Simulation summary

Task: estimate the HSE06+D3(BJ) result for Sb substituting for Se (next to 2 Hf and 1 Ti) in Hf3TiS5Se3 (space group Cm) (1 in 9) (remark: doubtful: it includes the strain energy of another functional's geometry).
Answer: substitutional energy 3.02 eV

Task: estimate the TM result for Ni incorporated on the P sublattice (Ni_P) (site 2 of 2) in α-CdP₂ (substituted fraction x = 1/16) (remark: doubtful: it includes the strain energy of another functional's geometry).
Answer: substitutional energy 1.98 eV

Q: What does MACE-MPA-0 (machine-learned potential) give for Na incorporated on the Al sublattice (Na_Al) (site 1 of 2) in CaAl₂O₄ (space group #11) (substituted fraction x = 1/8)?
A: The substitutional energy is 7.31 eV.

Q: What does DFT-LDA give for Sb incorporated on the Cd sublattice (Sb_Cd) in hexagonal LiCdBO₃ (substituted fraction x = 1/6) (remark: doubtful: it includes the strain energy of another functional's geometry)?
A: The substitutional energy is 2.31 eV.

Task: estimate the DFT (PBEsol) result for Ir incorporated on the Ru sublattice (Ir_Ru) in B20 RuGe (space group #198) (substituted fraction x = 1/16).
Answer: substitutional energy 0.27 eV

Q: What does vdW-DF-C09 give for Ni substituting for Cu (site 2 of 3) in Pd4AuCu3 (space group P4/mmm) (1 in 12) (remark: doubtful: it includes the strain energy of another functional's geometry)?
A: The substitutional energy is 0.36 eV.

Q: What does HSE06 hybrid DFT give for Si substituting for Ge in CaPtGe (space group P31m) (1 in 9)?
A: The substitutional energy is 0.03 eV.

Task: estimate the DFT-LDA result for Sb incorporated on the Ge sublattice (Sb_Ge) in Si₇C₅Ge₂ (space group #44) (substituted fraction x = 1/4) (remark: doubtful: it includes the strain energy of another functional's geometry).
Answer: substitutional energy 1.27 eV

Task: estimate the MACE-MPA-0 (machine-learned potential) result for Cd incorporated on the Mg sublattice (Cd_Mg) in MgLa₂Pd₃As₄ (space group #115) (substituted fraction x = 1/4).
Answer: substitutional energy 0.93 eV

Q: What does PET-OMAD-S (machine-learned potential) give for Sc incorporated on the Ca sublattice (Sc_Ca) in CaMgNiGe₂ (space group #119) (substituted fraction x = 1/5)?
A: The substitutional energy is -0.01 eV.

Q: What does rev-vdW-DF2 give for K incorporated on the Ba sublattice (K_Ba) in BaHgSnS₄ (space group #40) (substituted fraction x = 1/4) (remark: doubtful: it includes the strain energy of another functional's geometry)?
A: The substitutional energy is 3.55 eV.

Task: estimate the SCAN result for Cd incorporated on the Hg sublattice (Cd_Hg) (site 1 of 2) in ordered Hg₀.₇₅Zn₀.₂₅Te (space group #121) (substituted fraction x = 1/12) (remark: doubtful: it includes the strain energy of another functional's geometry).
Answer: substitutional energy -0.65 eV

Q: What does MS-PBEl give for Bi incorporated on the Te sublattice (Bi_Te) (site 5 of 7) in MgCd₅HgTe₇ (space group #1) (substituted fraction x = 1/14) (remark: doubtful: it includes the strain energy of another functional's geometry)?
A: The substitutional energy is 1.87 eV.

Q: What does r2SCAN meta-GGA give for I substituting for Se (next to 3 In) in In4SnSe8 (space group R3m) (1 in 16)?
A: The substitutional energy is -0.17 eV.

Task: estimate the optB88-vdW result for Li substituting for W in WO3 (space group P-421m) (1 in 8) (remark: doubtful: it includes the strain energy of another functional's geometry).
Answer: substitutional energy 8.12 eV

Task: estimate the DFT (PBEsol) result for O incorporated on the F sublattice (O_F) (site 1 of 3) in NiBF₅ (space group #15) (substituted fraction x = 1/20) (remark: not the ground state).
Answer: substitutional energy 2.21 eV